Computed values

With DFT-r2SCAN, we obtain for a Zn atom (bonded to 5 O at 2.02 to 2.37 Å) in amorphous In-Zn-O with In:Zn = 2:1 (quenched, defect-free, sample ID 7) (remark: such values missed their lab check; a learned potential made the glass) a ⁶⁷Zn quadrupole coupling constant (C_Q) of 14.1 MHz and an EFG asymmetry parameter η of 0.58. Calculations on an O vacancy holding one H in amorphous SnO2 (Fermi level at the conduction band minimum, against ½O2 and ½H2) with DD-PBE0 (remark: a learned potential made the glass; not checked against measurements; some of its traps are shallow in r2SCAN, and may ionise in a larger cell; at some sites another trap is over 1 eV lower) yield a standard deviation of the formation energy over sites, charge state -1 of 0.87 eV. Calculations on the gas-phase dissociation Hf(GeH3)(NMe2)3 → Hf(NMe2)3 + GeH3 with r2SCAN-D4//ωB97X-D3(BJ) (remark: not checked against measurements) yield a bond dissociation energy D_0 of 3.03 eV. Calculations on the reaction SiHCl3* → SiCl3* + H* on Ni/Si-terminated NiSi(111) precovered with 6.9 Cl per nm² (1.16 nm² cell) with rev-vdW-DF2 (remark: the barrier may be too high, as the path starts above the reactants' lowest state; the layer rearranges into a higher form than its reference, and a lower one may exist) yield a Si-H bond length in the transition state (breaking bond) of 1.92 Å, a rigid-slab imaginary frequency at the first-order saddle point, given as a positive number of 246 cm⁻¹, a net atomic Bader charges summed over the adsorbate in the transition state of -0.10 e and a ΔE_ZPE‡ for the forward reaction of -0.08 eV. Calculations on an oxygen monovacancy neighboring titanium at the hafnium position in o-HfO₂ in Pca2₁ (charge -1, spin 1/2, on the O site with 4 Hf at a mean 2.18 Å, about C1 symmetry, nucleus: O with 3 Hf at 2.09 to 2.25 Å and 1 Ti at 2.13 Å, 2.13 Å from the atom with the most spin) with DFT-HSE06 (remark: the electron may be partly the host's own) yield a Fermi contact hyperfine coupling a_iso of ¹⁷O of 1.47 MHz, an A_dip(¹⁷O) (A∥ = A_iso + 2A_dip) of -2.52 MHz, a ¹⁷O CQ of -1.23 MHz, an EFG asymmetry parameter η of 0.58, an integrated spin magnetization in the atom's Voronoi volume of 0.027 electrons and a p-orbital spin population in the atom's PAW sphere of 0.003 electrons. With r2SCAN+rVV10, we obtain for ZrN(100) + 19.1 H/nm² (adsorbed on the bare surface) (cell area 0.84 nm²) (remark: a rebuilt layer, which a real surface needn't reach; from a provisional projection) a mean ICOHP of the intact Zr–N back bonds before modification, for surface Zr bonded to 1 H of the added atoms of -3.44 eV and a ⟨ICOHP⟩ of intact Zr–N backbonds, after modification, surface Zr with 1 added H of -3.45 eV. With harmonic transition-state theory on RPBE//rev-vdW-DF2, we obtain for the reaction Ir(MeCp)(cod)* → Ir(cyclo[C(CH2)CHCHCHCH])(cod)* + H* on Ir(111) precovered with 7.4 O per nm² (1.61 nm² cell, cod: 1,5-cyclooctadiene) (remark: any barrier to entering the layer is left out; may be too fast, as any rise to the separated fragments isn't counted) a log10(sr) at 300 °C, with sr the reactive sticking coefficient without blocking by the layer of -21.4. With DFT-r2SCAN, we obtain for oxygen vacancy with incorporated hydrogen near the interface between amorphous HfO₂ and the amorphous Al₂O₃ beneath it (within non-crystalline Al₂O₃, 0.9 Å from interface no. 1) (remark: one site in one model; a lower structure may be missing; the passivant doesn't stay bonded at the defect; a nearby site is lower; a lower state of another sort isn't counted; includes a wider rearrangement of the stack; its depth differs with its charge; not checked against measurements) a H binding energy relative to interstitial H 4.6 Å into a-Al₂O₃, positive if bound, EF at the VBM of a-HfO₂ of -0.21 eV. Calculations on F on O's site next to a vacancy of Ga in beta-Ga2O3 in C2/m (on the Ga site with 4 O neighbours at a mean 1.84 Å and the O site with 3 Ga neighbours at a mean 1.91 Å, net spin 3 μB at charge +1 and 2 μB at charge 0, in a metastable form at charge +1) with DD-r2SCAN yield a ΔQ (+1/0) of 3.06 amu^½ Å and a largest shift in atomic position between the relaxed +1 and 0 charge states of 0.22 Å. Calculations on the ligand exchange Mo(N(CH₃)₂)4 + Al(CH₃)₃ → Mo(N(CH₃)₂)3(CH₃) + Al(N(CH₃)₂)(CH₃)₂ in the gas phase with ωB97X-D3(BJ) (remark: a ground state's spin is unsure) yield a reaction entropy change ΔS at 298 K and a pressure of 1 bar of 12.3 J/(mol K) and a zero-point energy correction to the reaction enthalpy of 3.2 kJ/mol. Calculations on a surface Ti atom (bonded to 3 N, and to O and C of the adsorbate; 0.8 Å above the adsorbate-free surface's top heavy atom) beside intact adsorbed hexafluoroacetylacetone (enol) on TiN(111) with a complete NH monolayer at the would-be N positions (at a coverage of 1.08/nm²) with r2SCAN on r2SCAN+rVV10 geometries (remark: an idealized termination; a bond of the surface opens) yield a Bader effective charge of titanium in the ground state of 2.01 e and a Bader charge on Ti in the core-hole state, including the charge of the hole of 1.69 e. With r2SCAN with half a core hole, we obtain for an O atom (neighbours Ga at 1.90 Å (which has 5 O), Ga at 1.98 Å (4 O), In at 2.11 Å (5 O), Zn at 2.20 Å (5 O); 2.47 Å from the defect) at an O vacancy (charge 0; the missing O was bonded to 2 In and 2 Ga; nearest metals Ga at 1.6 Å, In at 1.8 Å, In at 2.5 Å, Ga at 2.8 Å and Zn at 2.9 Å) in amorphous oxide with a metal composition of In:Ga:Zn = 2:3:1 (remark: such values missed their lab check; a learned potential made the glass) an O K-edge absorption onset shift relative to the same atom without the defect of -0.65 eV and an O K-edge absorption centroid shift relative to the same atom without the defect of -0.57 eV.